Simulation summary

Task: estimate the r²SCAN+SOC result for MgTi3Ru4 (R-3m).
Answer: near-Fermi-level density of states (DOS, window half-width ≈ 0.2 eV) 0.644 states/eV per atom

Task: estimate the DFT (LDA) result for Cu2MoCl6 (R-3) (+1.5% biaxial strain in the (0001) plane).
Answer: near-Fermi-level density of states (DOS, window half-width ≈ 0.2 eV) 0.492 states/eV per atom, spin polarization ratio near the Fermi energy 99.99 % and maximum local spin moment 1.643 μB